Simulation summary

## BInN₄Sc₂ [P2/m]
PBEsol results
enthalpy of formation: -0.9 eV per atom

## NaSSeTa [P-6m2]
LDA results
enthalpy of formation: -1.2 eV per atom

## C₃Ge₂Si₅ [R3m]
PBE results
enthalpy of formation: 0.1 eV per atom

## AsBIn₂P₂ [Imm2]
MACE-MPA-0 (machine-learned potential) results
enthalpy of formation: 0.0 eV per atom

## W3NbGeSi7 [I4mm]
PBEsol results
enthalpy of formation: -0.4 eV per atom

## GaSbSeTe₂ [R3m]
PBE+D3(BJ) results
enthalpy of formation: -0.2 eV per atom

## ordered PbS₀.₅Se₀.₅ [Pmm2]
optB88-vdW results
remark: doubtful: it includes the strain energy of another functional's geometry
enthalpy of formation: -0.6 eV per atom

## scandium gallium aluminum nitride Sc₂GaAl₃N₆ [Cm]
MACE-MPA-0 (machine-learned potential) results
enthalpy of formation: -1.3 eV per atom

## tantalum vanadium oxide TaVO₄ [Cmmm]
PBEsol results
remark: doubtful: it includes the strain energy of another functional's geometry
enthalpy of formation: -2.6 eV per atom

## TaRhIr2 [P4/mmm]
BLYP results
remark: doubtful: it includes the strain energy of another functional's geometry
enthalpy of formation: -0.6 eV per atom

## ordered W₀.₂₅Mo₀.₇₅C [Pmm2]
r²SCAN results
enthalpy of formation: -0.2 eV per atom

## lead strontium titanium oxide PbSrTi₂O₆ [P4/mmm]
PW91 results
remark: doubtful: it includes the strain energy of another functional's geometry
enthalpy of formation: -2.7 eV per atom